Computed values

We ran harmonic transition-state theory on r2SCAN+rVV10//rev-vdW-DF2 on the reaction Mo(N(CH3)2)4* → Mo(CH3NCH2)(N(CH3)2)3* + H* on Mo(321) precovered with 5.4 Si per nm² (1.67 nm² cell) (remark: the same calculation in rev-vdW-DF2 missed its lab check on clean surfaces' barriers; may be too fast, as any rise to the separated fragments isn't counted) and found that its log10 of the rate constant of the forward reaction in s⁻¹ at 200 °C is 7.6, its log10 of the rate constant of the forward reaction in s⁻¹ at 300 °C is 8.6, its log10 of the rate constant of the forward reaction in s⁻¹ at 400 °C is 9.3 and its reactive sticking coefficient at 300 °C (log10) is 0.0.
We ran HSE06 on Cl$_\text{O}$–Cl$_\text{O}$ in sapphire (Al$_{2}$O$_{3}$) (lowest-energy configuration for each charge state) (remark: not checked against measurements) and found that its defect relaxation volume in charge state +2 at E$_{F}$ = E$_{VBM}$ is 25.1 Å³, its trace of the relaxation volume tensor for q = +2, E$_{F}$ at the CBM is 41.5 Å³, its strain derivative of the defect formation energy, dE_f/dε, for biaxial tension in the (001) plane, q = +2, E$_{F}$ at the VBM is -381 meV/%, its lowest slope of formation energy vs. tensile strain among defect orientations, uniaxial stress along [100], charge +2, Fermi level at the valence band maximum is -162 meV/% and its maximum strain derivative of the defect formation energy over orientations, uniaxial tension along [100], charge state +2, Fermi level at the VBM is -113 meV/%.
We ran r²SCAN on an O atom (bonded to 1 In, 2 Ga and 1 Zn; 3.13 Å from the defect) at interstitial H (charge -1; as H on metal; nearest metals In at 1.8 Å, Ga at 1.9 Å, Ga at 2.7 Å, Ga at 3.2 Å and In at 3.2 Å) in non-crystalline In–Ga–Zn oxide with [In]:[Ga]:[Zn] = 2:1:1 (remark: not checked against measurements; a learned potential made the glass; the structure isn't a minimum in HSE06; usually not the lowest form at this charge; includes a lasting rearrangement of the glass; without the cell's charged background, about 0.2 eV higher per unit of positive charge; with the core hole its sign may differ) and found that its initial-state O 1s core-level binding energy shift relative to the O average in the defect-free film is 0.28 eV and its O 1s BE shift (initial state only, same atom, defective minus pristine) is 0.14 eV.
When the reaction Ta(NH3)Cp2* → Ta(NH3)(Cp)* + (Cp)* on N-terminated ε-TaN(10-11) is calculated with optB88-vdW//rev-vdW-DF2 (remark: the same calculation in rev-vdW-DF2 missed its lab check; a much lower path may exist; an earlier saddle may be higher; only an estimate, as no saddle converged), the forward activation barrier from the adsorbed reactant is 0.96 eV.
We ran RPBE on a lone Y ad-atom on Pt(111) (remark: the same calculation in r2SCAN+rVV10 missed its lab check on metal adatoms) and found that its adatom adsorption energy, E$_{ads}$ = E(slab+atom) − E(slab) − E(atom) is -6.560 eV.
We ran r²SCAN on V$_\text{Sc}$–H$_\text{i}$ in cubic Sc$_{2}$O$_{3}$ (charge -2, C1 symmetry, local vibrational mode: the 3rd highest of 3, a bend or wag of H across its bond to O) and found that its Δω$_{harm}$ (¹⁶O → ¹⁸O at an O site 0.98 Å from the defect H) is -3.2 1/cm.
When the exchange reaction SnH(CH$_{3}$)$_{3}$(g) + AlH$_{3}$(g) → SnH$_{2}$(CH$_{3}$)$_{2}$(g) + AlH$_{2}$(CH$_{3}$)(g) is calculated with transition-state theory with Eckart tunneling on CCSD(T)//ωB97X-D3(BJ) (remark: not checked against measurements; its basis overbinds saddles with such heavy atoms, so the barrier is probably too low), the log10 k at 100 °C (high-pressure limit, k in cm³ molecule⁻¹ s⁻¹) is -18.1, the log10 k at 200 °C (high-pressure limit, k in cm³ molecule⁻¹ s⁻¹) is -17.2, the log10 k at 300 °C (high-pressure limit, k in cm³ molecule⁻¹ s⁻¹) is -16.5 and the log10 k at 400 °C (high-pressure limit, k in cm³ molecule⁻¹ s⁻¹) is -16.1.
We ran r²SCAN on an In atom (with a share of the trapped electrons; neighbours O at 2.21, 2.24, 2.31 and 2.33 Å; nearest metal In at 3.16 Å; 3.2 Å from the defect) at interstitial H (charge -1; as a hydroxyl; nearest metals Zn at 2.2 Å, Zn at 2.4 Å, Zn at 2.5 Å, Zn at 2.5 Å and Zn at 2.6 Å) in amorphous In-Zn-O with In:Zn = 1:2 (remark: not checked against measurements; a learned potential made the glass; it may ionize in a larger cell; metals trap two of the electrons, and in HSE06 such forms are almost never as stable as charge +1; includes a lasting rearrangement of the glass; without the cell's charged background, about 0.2 eV higher per unit of positive charge; with the core hole its sign may differ) and found that its initial-state In 1s core-level binding energy shift relative to the In average in the defect-free film is 0.34 eV and its In 1s BE shift (initial state only, same atom, defective minus pristine) is -0.09 eV.
When an excess Ni atom in non-crystalline Al$_{3}$O$_{3}$N (total cell charge +2, mean over cells of the lowest-energy site) is calculated with r²SCAN (remark: this method missed its lab check; a learned potential made the glass), the shortest Ni–X distance (X = any atom) is 1.93 angstrom.
When the product complex of the gas-phase ligand exchange VOCl3 + Al(N(CH3)2)3 → VO(N(CH3)2)Cl2 + Al(N(CH3)2)2Cl (singlet) is calculated with ωB97X-D3(BJ), the entropy relative to the separated reactants at 298 K and 1 bar is -216.3 J/(mol K), the V–N bond length (additional bond between the reactants) is 2.07 angstrom, the V-N MBO (additional reactant–reactant bond) is 0.68 and the net Hirshfeld charge on the first reactant moiety is -0.31 e.
When the gas-phase dissociation MgCp(tBu) → MgCp + tBu is calculated with PBE0-D3(BJ)//ωB97X-D3(BJ) (remark: not checked against measurements), the bond dissociation energy at 0 K is 1.89 eV.
We ran ωB97M-V//r2SCAN+rVV10 on InMe3 adsorbed on bare Ge(111), with adatoms and rest atoms (2×2) (coverage 0.60 per nm², reacted: split into InC2H6 (on Ge) and CH3 (on Ge), 1 In-C bond opened) (remark: the same calculation in r2SCAN+rVV10 missed its lab check; other products may be lower) and found that its E$_{ads}$ for reactive adsorption from the gas phase (negative if exothermic) is -2.35 eV.
When the band of the antisymmetric C-H stretch of CH3 bonded to C (4 modes per cell) at the reacting site before the step O-H* + (O)2Hf(NEtMe)2* → (O)3Hf(NEtMe)* + HNEtMe (earlier: Hf(NEtMe)4 binds at O-H and loses NEtMe as HNEtMe, then the grafted group loses NEtMe as HNEtMe to another O-H) on amorphous SiO2 with 4.1 OH per nm² (1.5 nm² cell) is calculated with rev-vdW-DF2 (remark: one small patch, and a learned potential made the glass), the mean bond length ⟨r⟩ of the stretching bonds is 1.102 angstrom.
We ran harmonic transition-state theory on rev-vdW-DF2 on the reaction Co(CO)3(NO)* → Co(CO)3* + NO* on Si-terminated CoSi2(111) precovered with 3.6 CO per nm² (1.12 nm² cell) (remark: this method missed its lab check on clean surfaces' barriers; the path may rise further; only an estimate, as no saddle converged; may be too fast, as any rise to the separated fragments isn't counted) and found that its log10 of the rate constant of the forward reaction in s⁻¹ at 200 °C is 2.2, its log10 of the rate constant of the forward reaction in s⁻¹ at 300 °C is 4.1 and its log10 of the rate constant of the forward reaction in s⁻¹ at 400 °C is 5.3.
We ran DD-PBE0 on HSE06 geometries on N$_\text{O}$–Y$_\text{Hf}$ in monoclinic HfO$_{2}$ (charge +3, spin 1/2, on the O site with 3 Hf at a mean 2.08 Å, about C1 symmetry, nucleus: Hf with 7 O at 2.03 to 2.49 Å, 3.41 Å from the atom with the most spin) (remark: the isotropic part lacks core polarization) and found that its A$_{iso}$(¹⁷⁷Hf) is 7.56 MHz and its axial part (A∥ − A$_{iso}$)/2 of the ¹⁷⁷Hf hyperfine tensor is 1.19 MHz.
When an added O atom (bonded to 6 Ti at 2.13 to 2.25 Å; 1.2 Å into the electrode from the electrode's outer plane that the polarization points towards) at O on N's site (1.2 Å into the electrode from the electrode's outer plane that the polarization points towards) in a stack of orthorhombic Hf0.5Zr0.5O2 between TiN(111) electrodes is calculated with LAK ΔSCF on r2SCAN geometries (remark: atoms' shifts narrowly missed their lab check; one small model of the interface; the stack's own moments are left out; the shift's zero is unsure by a few tenths of an eV; includes this model's interface dipole), the O 1s core-level shift from the average 3–5.5 Å-from-metal line of undefected orthorhombic Hf$_{0.5}$Zr$_{0.5}$O$_{2}$ is 0.25 eV.
When one CH4 molecule in TiSi$_{2}$O$_{6}$ (amorphous) (at rest in the deepest energy well of a single cell, centered 3.24 Å from the closest atom of the undisturbed matrix, with a closest contact of 2.45 Å between H and O) is calculated with r2SCAN+rVV10 (remark: a learned potential made the glass), the harmonic vibrational frequency of the guest's 7th highest mode with the glass atoms frozen is 1320 1/cm, the harmonic vibrational frequency of the guest's 8th highest mode with the glass atoms frozen is 1310 1/cm, the harmonic vibrational frequency of the guest's 9th highest mode with the glass atoms frozen is 1310 1/cm, the harmonic vibrational frequency of the guest's 10th highest mode with the glass atoms frozen is 180 1/cm, the harmonic vibrational frequency of the guest's 11th highest mode with the glass atoms frozen is 170 1/cm and the harmonic vibrational frequency of the guest's 12th highest mode with the glass atoms frozen is 150 1/cm.
When a Zn atom (bonded to 4 O; 3.61 Å from the defect) (the lower in shift of 2 such) at an O vacancy holding two H (charge +2; as one H on metal and a hydroxyl; the missing O was bonded to 3 In and 1 Zn; nearest metals In at 2.1 Å, In at 2.2 Å, Zn at 2.7 Å, In at 2.7 Å and Zn at 2.9 Å) in non-crystalline In–Ga–Zn oxide with [In]:[Ga]:[Zn] = 3:1:1 is calculated with r²SCAN (remark: not checked against measurements; a learned potential made the glass; without the cell's charged background, about 0.2 eV higher per unit of positive charge; with the core hole its sign may differ), the initial-state Zn 1s core-level binding energy shift relative to the Zn average in the defect-free film is -0.06 eV and the Zn 1s BE shift (initial state only, same atom, defective minus pristine) is -0.07 eV.
When one Se atom on free-standing graphene with a six-atom hole (one ring) whose 6 rim atoms each carry one H is calculated with transition-state theory on HSE06-D3(BJ) on r2SCAN+rVV10 geometries (remark: not checked against measurements; the atom probably desorbs more easily than it passes; rough, by a factor of ten or more; no tunnelling), the decadic logarithm of the rate coefficient in s⁻¹ for surmounting the through-sheet barrier from the landing site at 25 °C is -11.2 and the decadic logarithm of the rate coefficient in s⁻¹ for surmounting the through-sheet barrier from the landing site at 400 °C is 1.9.
We ran optB88-vdW on rev-vdW-DF2 geometries on an ordered monolayer of the carboxylic acid C7HF5O2 (R-COOH → RCOO* + ½ H2, R = pentafluorophenyl) on bare (110)-oriented NiAl surface (remark: not checked against measurements; a small difference, which magnifies errors) and found that its ΔE$_{rxn}$ per additional molecule for a coverage change from 2.89 to 3.46 nm⁻² (exothermic if negative) is -2.8 eV and its ΔE$_{rxn}$ per additional molecule for a coverage change from 3.46 to 4.33 nm⁻² (exothermic if negative) is -2.5 eV.
When a single Mn adatom on bare NiSi(010), in the setting Pnma, whose b is the shortest axis (including any reaction with the surface) is calculated with r2SCAN+rVV10 (remark: this method missed its lab check; it reacts with the surface, and a lower structure may well be missing; the thin slab distorts; the surface is metastable, as it has a lower form), the energy required to remove the adatom from the surface to vacuum as a free atom is 3.93 eV.
We ran r2SCAN on r2SCAN+rVV10 geometries on a Br atom (bonded to Ti) of intact adsorbed TiBr4 on Ru(0001) surface with a 1/4 ML p(2×2) oxygen adlayer in hcp hollow sites (adsorbed at a surface density of 0.99 × 10¹⁴ per cm²) (remark: partly dissociated, with a bond stretched by over 18%; at best metastable, as a reacted form is lower; a bond of the surface opens) and found that its ground-state QTAIM charge of Br is -0.51 e, its final-state Bader charge of Br, including the core-hole charge is 0.04 e and its number of electrons gained by the adsorbate on core-hole formation from Bader analysis, which overestimates the charge transfer is 0.79.
When regular Si–N bond, near-interface, Si$_{3}$N$_{4}$ on Al$_{0.25}$Ga$_{0.75}$N polar faces (1.1 Å into the amorphous Si3N4 from interface 2, the N face, (000-1), of Al0.25Ga0.75N against Si3N4, total charge 0, reaction: Si-N + H2O → Si-OH + H-N) is calculated with RPBE + transition-state theory with a kT/h prefactor (remark: one path at one site in one model; the bonds that change differ from those named; an end point may not be fully relaxed; may include a change elsewhere in the stack; more than one step, with one saddle converged; not checked against measurements), the log₁₀ of the forward reaction rate (s⁻¹) including zero-point energy at 125 °C is -12.2 and the log₁₀ of the forward reaction rate (s⁻¹) including zero-point energy at 400 °C is -1.7.
When diffusion of the pair of substitutional S and a vacancy on Cu sites along the Σ5 (310)[001] symmetric tilt grain boundary in θ-CuAl2 is calculated with PBEsol (remark: not checked against measurements; the defect's lowest form includes an antisite, and might come apart; a path might leave an antisite behind; a lower path may exist), the migration barrier along [1-30] is 2.68 eV, the excess migration barrier over bulk for the easiest direction is 0.17 eV and the migration barrier in the easiest direction minus the bulk's, plus the segregation energy is -0.72 eV.
We ran optB88-vdW on rev-vdW-DF2 geometries on an ordered monolayer of the thiol C6H6S (R-SH → RS* + ½ H2, R = phenyl) on bare Cu(110) surface (molecules packed at 4.46 per nm², 2 to a cell) (remark: not checked against measurements; without the metal adatoms that real thiolates bind; a thicker slab binds a little more weakly) and found that its energy change per molecule on reaction of the gas with the uncoated surface (negative if energy is released) is -1.83 eV.
When missing O atom with S added, near the boundary of amorphous Al$_{2}$O$_{3}$ on amorphous InGaZnO$_{4}$ (a-Al$_{2}$O$_{3}$ side of interface 2, d = 0.4 Å) is calculated with HISS (remark: one site in one model; a metastable level in HSE06; the defect moves or rebonds away from this site; includes a wider rearrangement of the stack; an unsure charge correction; its depth differs with its charge; the same calculation in HSE06 missed its lab check), the thermodynamic transition level ε(+6/+4) relative to the valence band maximum of amorphous InGaZnO$_{4}$ is 2.35 eV.
When Pt on Si's site next to interstitial F in diamond cubic Si in Fd-3m (net spin 0 μB at charge +1 and 1 μB at charge 0, in a metastable form at charge 0) is calculated with r²SCAN (remark: it has rearranged away from the named sites; such values missed their lab check), the emission linewidth at 0 K for hole capture by the 0 charge state is 0.08 eV.
We ran PBEsol ΔSCF on r2SCAN+rVV10 geometries on an N atom (in C10H31N5Ta; bonded to H, 2 C and Ta; donating an H bond to O) of reacted Ta(NMe2)5 (turned into C10H31N5Ta (with H from the slab, on Ga and O)) on amorphous InGaZnO4 with 6.9 OH per nm² (coverage 0.86 per nm²) (remark: not checked against measurements; one small patch, and a learned potential made the glass; the surface is metastable, as it has a lower form; other products may be lower) and found that its core-level N 1s binding-energy shift relative to N bonded to 2 C and Ta in gaseous Ta(NMe2)5, a mean over 5 such atoms is 0.85 eV.
When the reaction SiH3N(CH3)2* → SiH2N(CH3)2* + H* on Si-terminated IrSi(011) (axes b < a < c) precovered with 2.5 CH2CHCH2 per nm² (1.57 nm² cell) is calculated with harmonic transition-state theory on r2SCAN+rVV10//rev-vdW-DF2 (remark: the same calculation in rev-vdW-DF2 missed its lab check on clean surfaces' barriers; the layer rearranges into a higher form than its reference, and a lower one may exist; it may split as it lands; may be too fast, as any rise to the separated fragments isn't counted), the log10 of the rate constant of the forward reaction in s⁻¹ at 200 °C is 10.9, the log10 of the rate constant of the forward reaction in s⁻¹ at 300 °C is 11.1 and the log10 of the rate constant of the forward reaction in s⁻¹ at 400 °C is 11.3.
When tetragonal Hf$_{0.5}$Zr$_{0.5}$O$_{2}$ in P42/nmc with Gd at 6.25% and Ti at 3.12% of the cation sites and O vacancies at 1.56% of the O sites for charge neutrality (zero pressure, one Zr$_{15}$Hf$_{14}$Gd$_{2}$TiO$_{63}$ SQS) is calculated with r2SCAN+rVV10 (remark: this method missed its lab check), the direction-averaged clamped-strain static permittivity is 40.3, the minimum principal value of the static relative permittivity tensor at fixed strain is 21.5, the intermediate principal static dielectric constant (strain-clamped) is 47.1 and the largest principal static dielectric constant at fixed strain is 52.3.
When an O atom (bonded to 3 In and 1 Zn; 3.75 Å from the defect) at an O vacancy with one H 2.4 Å away (charge -1; as H on metal; the missing O was bonded to 1 In and 3 Zn; the metals nearest to the vacant site are In at 1.7 Å, Zn at 1.8 Å, Zn at 2.0 Å, Zn at 2.3 Å and In at 3.3 Å) in amorphous In-Zn-O with In:Zn = 1:3 is calculated with LAK on r2SCAN geometries (remark: such values missed their lab check; a learned potential made the glass; it may ionize in a larger cell; metals trap two of the electrons, and in HSE06 such forms are almost never as stable as charge +1), the ¹⁷O quadrupole coupling constant (C_Q) is -2.02 MHz.
When migration of the complex of substitutional P and a vacancy on Al sites along the Σ3 (112) symmetric tilt grain boundary about [1-10] in CsCl-structured IrAl is calculated with PBEsol (remark: not checked against measurements), the energy of the defect at the boundary minus that of the same defect in bulk IrAl is -0.73 eV.